DFT results

LaHS2 (P2_1/m) / BLYP (remark: doubtful: it includes the strain energy of another functional's geometry) / ΔH_f: -1.44 eV atom⁻¹